compound; symmetry; system; method; remark; result
AlV2C; P63/mmc; vacancy-mediated zinc diffusion, on Al's site, paired with a vacancy of Al; PBEsol on r²SCAN geometries; the same calculation in r2SCAN missed its lab check; activation energy of diffusion at a fixed vacancy concentration 0.84 eV
gaseous GaHI2; -; name: hydridodiiodogallium; G0W0@ωB97X-D3(BJ)//ωB97X-D3(BJ); -; binding energy of occupied level 1 (counted from the highest, with levels of like energy grouped) 9.8 eV
Ge4Se3S; P-1; tin incorporated on the sulfur sublattice (SnS), an ordered alloy; DD-RSH-CAM; -; "distance from the Sn atom to its nearest neighbour, Ge (charge -1) 2.70 Å; displacement of the Sn atom from the lattice site (charge -1) 0.22 Å; distance from the Sn atom to its nearest neighbour, Ge (charge -2) 2.69 Å; displacement of the Sn atom from the lattice site (charge -2) 0.14 Å"
monoclinic ZrO2; P21/c; silicon incorporated on the zirconium sublattice next to tantalum incorporated on the zirconium sublattice (SiZr–TaZr), charge 0, spin 1/2, about C1 symmetry, nucleus: O with 1 Si at 1.67 Å and 2 Zr at 2.12 to 2.20 Å, 1.67 Å from the atom with the most spin; r²SCAN on HSE06 geometries; this charge is never the stable one; "quadrupole coupling eQVzz/h of ¹⁷O -2.71 MHz; net spin on the atom (in its Voronoi cell) 0.052 electrons"
hydroxylated wurtzite ZnO(0001), with 5.6 bridging OH per nm²; -; "surface O atom (bonded to H and Zn, and to Si of the adsorbate; donating an H bond to O; 0.6 Å above the adsorbate-free surface's top heavy atom) beside intact adsorbed SiF4, coverage 0.92 per nm²"; r²SCAN ΔSCF on r²SCAN+rVV10 geometries; "its lab check passed, but had no case like this; the slab has an unscreened polarization field; a bond of the surface opens"; final-state (screening) part of the O 1s shift (relative to the substrate's own line) 1.58 eV
a-Ga-Zn-O (cation ratio Ga:Zn = 1:5); -; "O atom (bonded to 1 Ga and 3 Zn; 2.91 Å from the defect) at an O vacancy with one H 2.6 Å away (charge -1; as H on metal; the missing O was bonded to 1 Ga and 2 Zn; the metals nearest to the vacant site are Zn at 1.4 Å, Zn at 1.5 Å, Zn at 1.8 Å, Ga at 2.5 Å and Zn at 2.9 Å)"; LAK on r²SCAN geometries; "such values missed their lab check; a learned potential made the glass; it may ionize in a larger cell; metals trap two of the electrons, and in HSE06 such forms are almost never as stable as charge +1"; quadrupole coupling C_Q of ¹⁷O 2.07 MHz
bare AlN(10-10); -; "band of the Si-N stretch of N bonded to three Al and Si (mixed with the symmetric Al-N stretch of N bonded to three Al and Si; skeletal bend at Al bonded to four N; one mode per cell) at the reacting site after the step SiMe3(NMe2) → SiMe3* + NMe2*, 0.9 nm² cell"; r²SCAN+rVV10; "not checked against measurements; the product may have lower forms"; infrared intensity (per cell, field normal to the surface) 51 km/mol
a-In-Zn-O (cation ratio In:Zn = 1:2); -; "Zn atom (bonded to 4 O; 2.37 Å from the defect) at interstitial H (charge -1; as a hydroxyl; nearest metals Zn at 2.4 Å, Zn at 2.4 Å, In at 2.6 Å, In at 2.7 Å and Zn at 2.7 Å)"; LAK on r²SCAN geometries; "such values missed their lab check; a learned potential made the glass; it may ionize in a larger cell; metals trap two of the electrons, and in HSE06 such forms are almost never as stable as charge +1; includes a lasting rearrangement of the glass"; quadrupole coupling C_Q of ⁶⁷Zn 20.3 MHz
gaseous IrF4; -; name: iridium tetrafluoride; G0W0@ωB97X-D3(BJ)//ωB97X-D3(BJ); not checked against measurements; "binding energy of occupied level 1 (counted from the highest, with levels of like energy grouped) 12.4 eV; binding energy of occupied level 2 (counted from the highest, with levels of like energy grouped) 12.7 eV; binding energy of occupied level 3 (counted from the highest, with levels of like energy grouped) 13.1 eV; binding energy of occupied level 4 (counted from the highest, with levels of like energy grouped) 13.5 eV; binding energy of occupied level 5 (counted from the highest, with levels of like energy grouped) 14.6 eV; binding energy of occupied level 6 (counted from the highest, with levels of like energy grouped) 14.9 eV"
hydrogen in-diffusion at the stepped Rh(211) surface; -; the most weakly bound atom of an adsorbed layer of 9.9 H atoms/nm² (7 per cell), with the others left on the surface, from its most stable site on the surface to that up to 2.15 Å deep; RPBE on rescaled rev-vdW-DF2 geometries; "not checked against measurements; the saddle leads to a state with another adatom moved"; overall barrier (without zero-point energy) 0.69 eV
HfO2; Pca21; F on O's site next to Ti on Hf's site, charge +2, spin 1/2, on the O site with 3 Hf at a mean 2.10 Å, about C1 symmetry, nucleus: F with 2 Hf at 2.10 to 2.22 Å and 1 Ti at 2.47 Å, part of the defect, 2.77 Å from the atom with the most spin; PBEsol on HSE06 geometries; "the electron may be partly the host's own; in a test radical the isotropic part was over 25% off the all-electron value"; "isotropic ¹⁹F hyperfine coupling a -6.05 MHz; axial ¹⁹F hyperfine coupling b (A∥ = a + 2b) 1.96 MHz"
formation of cyclo[C(CH2)CHCHCHCH]* and O* from cyclo[C(CH2O)CHCHCHCH]* on the Ir(100) facet; -; -; RPBE//rev-vdW-DF2; the barrier may be too low, as DFT didn't follow the whole path; activation barrier from the adsorbed reactant 0.78 eV
H interstitial in amorphous In-Ga-Zn-O (In:Ga:Zn = 2:3:1); -; mean over sites; HSE06 + transition-state theory with r²SCAN prefactors; "a learned potential made the glass; not checked against measurements; in r2SCAN it would probably ionise first at some sites"; log10 of the lowest-barrier hop's rate per second (charge -1, H moves among the metals, at 100 °C) 1.1
H-covered Ge(110) surface, apart from the reacting sites; -; reaction GeH3SiH3(g) → GeH3* + SiH3* (dissociative adsorption) at two bonded surface atoms (bare Ge and bare Ge), 1.36 nm² cell; r²SCAN+rVV10; "this method missed its lab check on barriers; a lower path may exist; other bonds change too; the product isn't quite the equation's"; reverse barrier 0.63 eV
clean (0001) surface of β-Si3N4; -; "C atom (in C2H5; bonded to 3 H and C; one of 3 alike) of reacted AlEt3 (split into Al (on N) and 3 × C2H5 (on Si)), coverage 0.67 per nm²"; HSE06 ΔSCF on r²SCAN+rVV10 geometries; "its lab check passed, but had no case like this; the surface is metastable, as it has a lower form; other products may be lower"; core-level C 1s binding energy (from the vacuum level of the adsorbate-free surface, calibrated to one measured line) 289.76 eV
Zn_Al point defect close to the interface of amorphous Al2O3 on amorphous In3GaZn2O8; -; 1.3 Å into the amorphous Al2O3 from interface 1, at a site bonded to 4 O; HSE06; "one site in one model; a metastable level; includes a wider rearrangement of the stack; involves a charge at which the stack's own anions bond to each other; this method missed its lab check; includes rebonding"; mass-weighted displacement ΔQ between the charge states (+1/0) 12.7 amu^½ Å
ZrHfO4; Pc; gold incorporated on the hafnium sublattice (AuHf), polar orthorhombic phase, Hf and Zr in alternate (001) planes, charge -2, spin 1/2, about C1 symmetry; r²SCAN on HSE06 geometries; -; "net spin on all the Au atoms 0.53 electrons; net spin on all the Hf atoms 0.01 electrons; net spin on all the O atoms 0.44 electrons; net spin on all the Zr atoms 0.01 electrons"
α-cristobalite SiO2(101) with 4.9 single silanols per nm²; -; band of the antisymmetric C-H stretch of CH3 bonded to O (4 modes per cell) at the reacting site after the step O-Hf(OMe)3* → O-HfH(OMe)2* + H2C=O (earlier: Hf(OMe)4 monomer binds at O-H and loses OMe as MeOH), 1.6 nm² cell; PBEsol; "such values missed their lab check in r2SCAN+rVV10; another conformer than in r2SCAN+rVV10; the product may have lower forms"; harmonic wavenumber (intensity-weighted mean) 3005 cm-1
a-In-Zn-O (cation ratio In:Zn = 1:5); -; Zn atom (bonded to 4 O at 1.93 to 1.99 Å) (the lower in coupling of 2 such), defect-free, quenched sample 4; LAK on r²SCAN geometries; "such values missed their lab check; a learned potential made the glass"; quadrupole coupling C_Q of ⁶⁷Zn -18.1 MHz
NH2 adsorbed on Br-terminated Si(100)-(2×1) with one Br per dimer atom; -; coverage 0.85 per nm², reacted: its N on 2 Si, inserted into a surface bond, and in the surface 1 Si-Si bond opened; r²SCAN+rVV10; "not checked against measurements; electrons probably enter the slab's conduction band, so it's sensitive to the cell and method; other products may be lower"; reactive adsorption energy from the gas (negative if exothermic) -2.13 eV
a-In-Ga-O (cation ratio In:Ga = 2:1); -; "Ga atom (bonded to 5 O; 2.84 Å from the defect) at interstitial H (charge +1; as a hydroxyl; nearest metals Ga at 2.2 Å, Ga at 2.5 Å, In at 2.7 Å, In at 2.8 Å and Ga at 2.8 Å)"; r2SCAN; "such values missed their lab check; a learned potential made the glass"; "quadrupole coupling C_Q of ⁷¹Ga -24.3 MHz; field-gradient asymmetry η 0.35"
Si4O5N2 in non-crystalline form; -; reaction Si-N + HCl → Si-Cl + H-N of one molecule with one Si-N bond, at one 1.62 Å bond picked for a low transition state, with the attacked Si bonded to 4 N, and the leaving N to 2 Si at an angle of 142° to the bond; rev-vdW-DF2 on r²SCAN+rVV10 geometries; "not checked against measurements; a learned potential made the glass"; energy of the molecule beside the bond before it reacts (relative to the free gas and the empty glass) -0.40 eV
decomposition of MoF5* to MoF4* + F* over silicon-terminated Mo3Si(110) with preadsorbed molybdenum (17.7 atoms/nm²); -; 1.35 nm² cell; optB88-vdW//rev-vdW-DF2; "the same calculation in rev-vdW-DF2 missed its lab check on clean surfaces' barriers; an adsorbed state may be short-lived; it may split as it lands; further bonds break past the saddle"; activation barrier from the adsorbed reactant 0.01 eV
Zr(NMe2)4 adsorbed on bare Cu2O(111); -; coverage 0.81 per nm², intact; r²SCAN+rVV10; -; "deformation energy of the surface 1.18 eV; deformation energy of the adsorbate 2.76 eV; interaction energy of the deformed adsorbate and surface -8.04 eV; nonlocal dispersion term of the adsorption energy -1.08 eV"